{"formula": "trigonal indium gallium scandium nitride InGa₂ScN₄", "sg": "P3m1, trigonal", "case": "(112̄0) slab, 8.4 Å thick film", "xc": "GGA-PBEsol", "average nearest-neighbor distance ⟨dNN⟩ [Å]": 1.962, "film thickness (nucleus to nucleus) [Å]": 7.114, "separation of the closest pair of atoms [Å]": 1.839}
{"formula": "hexagonal Lu-Th-Al compound LuThAl₆", "sg": "P6̄m2, hexagonal", "case": "(112̄0) slab, 6.3 Å thick film", "xc": "r2SCAN meta-GGA", "average nearest-neighbor distance ⟨dNN⟩ [Å]": 2.803, "film thickness (nucleus to nucleus) [Å]": 5.968, "separation of the closest pair of atoms [Å]": 2.714}
{"formula": "orthorhombic In₃PAsSb", "sg": "Imm2, orthorhombic", "case": "(100) slab, 8.6 Å thick film", "xc": "DFT-LDA", "average nearest-neighbor distance ⟨dNN⟩ [Å]": 2.583, "film thickness (nucleus to nucleus) [Å]": 7.152, "separation of the closest pair of atoms [Å]": 2.496}
{"formula": "monoclinic Ni-Cu compound NiCu₂", "sg": "C2/m, monoclinic", "case": "(100) slab, 15.2 Å thick film", "xc": "GGA-PBE", "average nearest-neighbor distance ⟨dNN⟩ [Å]": 2.478, "film thickness (nucleus to nucleus) [Å]": 13.87, "separation of the closest pair of atoms [Å]": 2.399}
{"formula": "orthorhombic lanthanum telluride LaTe₃", "sg": "Cmcm, orthorhombic", "case": "atomically thin sheet, 2-layer stack", "xc": "PBE+D3(BJ)", "average nearest-neighbor distance ⟨dNN⟩ [Å]": 3.168, "vertical height h between the lowest and highest atoms [Å]": 22.46, "mean interlayer spacing ⟨d⟩ [Å]": 13.02}
{"formula": "Mg5Ge", "sg": "R32", "case": "(10-10) surface, 4.7 Å film", "xc": "GGA-PBE", "average nearest-neighbor distance ⟨dNN⟩ [Å]": 2.927, "film thickness (nucleus to nucleus) [Å]": 3.632, "separation of the closest pair of atoms [Å]": 2.863}
{"formula": "marcasite FeTe₂", "sg": "Pnnm, orthorhombic", "case": "(001) slab, 5.8 Å thick film", "xc": "GGA-PBEsol", "remark": "doubtful", "average nearest-neighbor distance ⟨dNN⟩ [Å]": 2.416, "film thickness (nucleus to nucleus) [Å]": 3.873, "separation of the closest pair of atoms [Å]": 2.374}
{"formula": "rhombohedral GaSbTe₃", "sg": "R3m, rhombohedral", "case": "atomically thin sheet, 1 layer thick", "xc": "PBE+D3(BJ)", "average nearest-neighbor distance ⟨dNN⟩ [Å]": 2.888, "vertical height h between the lowest and highest atoms [Å]": 7.040, "a [Å]": 4.104}
{"formula": "CoCu3", "sg": "Pmmm", "case": "(110) surface, 8.1 Å film", "xc": "GGA-PBEsol", "average nearest-neighbor distance ⟨dNN⟩ [Å]": 2.426, "film thickness (nucleus to nucleus) [Å]": 6.177, "separation of the closest pair of atoms [Å]": 2.295}
{"formula": "Co2Cu2Al", "sg": "Imm2", "case": "(110) surface, 4.1 Å film", "xc": "GGA-PBEsol", "average nearest-neighbor distance ⟨dNN⟩ [Å]": 2.398, "film thickness (nucleus to nucleus) [Å]": 2.422, "separation of the closest pair of atoms [Å]": 2.269}
{"formula": "TiWTe8", "sg": "P422", "case": "(100) surface, 6.4 Å film", "xc": "GGA-PBEsol", "average nearest-neighbor distance ⟨dNN⟩ [Å]": 2.816, "film thickness (nucleus to nucleus) [Å]": 4.201, "separation of the closest pair of atoms [Å]": 2.793}
{"formula": "orthorhombic cadmium tin oxide Cd₂SnO₄", "sg": "Pbam, orthorhombic", "case": "(010) slab, 10.0 Å thick film", "xc": "GGA-PBEsol", "average nearest-neighbor distance ⟨dNN⟩ [Å]": 2.095, "film thickness (nucleus to nucleus) [Å]": 8.595, "separation of the closest pair of atoms [Å]": 2.034}